Computed values

Mg2O3Zn (space group I4/mmm), +0.8% biaxial strain parallel to (001) | PBEsol (remark: without LO-TO splitting) | highest phonon wavenumber at q = 0 (without LO–TO splitting) 560 cm⁻¹